Within PBEsol on HSE06 geometries, copper substituting for aluminum in α-Al2O3 (charge -1, spin 1/2, about C1 symmetry, nucleus: Al with 6 O at 1.84 to 1.98 Å, 3.54 Å from the atom with the most spin) is found to have a ²⁷Al quadrupolar coupling constant of 2.24 MHz and a ∫(ρ↑ − ρ↓) dV over the atom's Voronoi cell of 0.003 electrons.